{"compound": "HgO₃Zn₂", "space_group": "Pc", "method": "r²SCAN+rVV10", "volume [Å³ per atom]": 13}
{"compound": "MgSc2ZrO6", "space_group": "Ibca", "method": "r2SCAN", "volume [Å³ per atom]": 12}
{"compound": "BaGa₂Se₅Sr", "space_group": "Pbca", "method": "r2SCAN", "volume [Å³ per atom]": 28}
{"compound": "Ba2CrMn2P2O2", "space_group": "I4/mmm", "method": "r2SCAN", "volume [Å³ per atom]": 19}
{"compound": "Cu5(BO3)Se", "space_group": "P21/c", "method": "r²SCAN+rVV10", "volume [Å³ per atom]": 13}
{"compound": "Nb₂Ni₃P₄", "space_group": "P6̄2m", "method": "r²SCAN+rVV10", "volume [Å³ per atom]": 13}
{"compound": "Al₇Co₂Fe₅", "space_group": "C2/m", "method": "r2SCAN", "volume [Å³ per atom]": 12}
{"compound": "Cu₂NiO₃", "space_group": "P1̄", "method": "r²SCAN+U", "volume [Å³ per atom]": 10}